First-principles data

We ran r2SCAN+rVV10 on the etch step (*O)SiF3 + PF5(g) → *OPF4 + SiF4(g) (PF5 breaking the last Si-O back bond; once the site has reacted with 1 HF) on low-quartz SiO2 (0001) surface covered with geminal silanols at 9.7 OH groups per nm² (1.44 nm² surface cell) and found that its highest occupied orbital energy of the initial slab on the absolute vacuum scale is -8.18 eV and its position of the slab's lowest empty level prior to reaction, with the vacuum level set to zero is -1.93 eV.
When initially bare Si(100), with buckled dimers (p(2×2)), after adsorbing 13.5 H per nm² (1.18 nm² cell) is calculated with HSE06//r2SCAN+rVV10 (remark: a rebuilt layer, which a real surface needn't reach; r2SCAN+rVV10 missed its lab check on level shifts), the valence band edge of the slab, referenced to the vacuum level is -5.55 eV and the lowest empty electronic level of the slab, measured from vacuum is -3.50 eV.